compound  space group  method  calculated energy gap [eV]
Sc$_7$GeS$_5$  Cmcm  DFT (r2SCAN)  0.0